We ran rev-vdW-DF2 on an ordered monolayer of the amine C8H19N (R-NH2 → RNH2*, R = octyl) on bare (0001)-oriented α-Al₂O₃ substrate (areal density 5.11 nm⁻², 1-molecule supercell) (remark: not checked against measurements) and found that its monolayer formation energy per molecule from the uncoated substrate and the vapor (negative values favorable) is -2.03 eV and its reaction energy per unit area relative to the uncoated surface and gas-phase molecules (negative = favorable) is -10.4 eV/nm².

When an ordered monolayer of the phosphonic acid C4H11O3P (R-PO(OH)2 → RPO3* + H2, R = butyl) on clean Mo(110) single-crystal surface (areal density 3.58 nm⁻², 1-molecule supercell) is calculated with optB88-vdW on rev-vdW-DF2 geometries (remark: not checked against measurements), the monolayer formation energy per molecule from the uncoated substrate and the vapor (negative values favorable) is -3.85 eV.

When an ordered monolayer of the thiol C11H24OS (R-SH → RS* + ½ H2, R = 11-hydroxyundecyl) on clean Cu(100) single-crystal surface (areal density 4.51 nm⁻², 2-molecule supercell) is calculated with r2SCAN+rVV10 on rev-vdW-DF2 geometries (remark: not checked against measurements; without the metal adatoms that real thiolates bind), the monolayer formation energy per molecule from the uncoated substrate and the vapor (negative values favorable) is -2.65 eV.

We ran rev-vdW-DF2 on an ordered monolayer of the carboxylic acid C12H22O2 (R-COOH → RCOO* + H*, R = undec-10-enyl, H* on a surface anion) on (-111) face of bare monoclinic HfO₂ (areal density 2.29 nm⁻², 1-molecule supercell) (remark: not checked against measurements) and found that its monolayer formation energy per molecule from the uncoated substrate and the vapor (negative values favorable) is -3.26 eV and its reaction energy per unit area relative to the uncoated surface and gas-phase molecules (negative = favorable) is -7.5 eV/nm².

When an ordered monolayer of the thiol C6H6S (R-SH → RS* + ½ H2, R = phenyl) on clean Ru(0001) single-crystal surface (areal density 4.54 nm⁻², 2-molecule supercell) is calculated with r2SCAN+rVV10 on rev-vdW-DF2 geometries (remark: not checked against measurements), the monolayer formation energy per molecule from the uncoated substrate and the vapor (negative values favorable) is -2.65 eV and the work function of the bare surface is 5.16 eV.